First-principles data

At the HSE06 on r²SCAN geometries level, an O atom (bonded to 3 Ga; 3.08 Å from the defect) at interstitial H (charge -1; as H on metal; nearest metals Ga at 1.6 Å, Ga at 2.4 Å, Ga at 2.9 Å, Ga at 3.0 Å and Zn at 3.1 Å) in non-crystalline Ga-Zn oxide of metal composition Ga:Zn = 5:1 (remark: such values missed their lab check; a learned potential made the glass; usually not the lowest form at this charge) shows a ¹⁷O NMR quadrupolar coupling parameter C_Q of 3.62 MHz.

At the DFT-PBEsol level, LuPtGe (No. 62) (r²SCAN geometry, b < a < c setting) shows a ⟨v_F⟩ of 5.92 ×10⁵ m/s.

At the DFT-PBEsol level, LaYbO3 perovskite (sp. gr. Pnma, zero external stress) (remark: not checked against measurements) shows a lowest zone-center optical phonon frequency of the 20-atom cell without LO-TO splitting of 75 cm-1 and a frequency of the hardest optical Γ mode in the 20-atom cell with no LO-TO correction of 634 cm-1.

At the RPBE//rev-vdW-DF2 level, Al(CH3)2Cl* dissociation to Al(CH3)2* + Cl* at the (111) surface of copper shows an activation barrier relative to the adsorbed reactant of 0.27 eV and an apparent activation energy relative to the gas-phase reactant of 0.27 eV.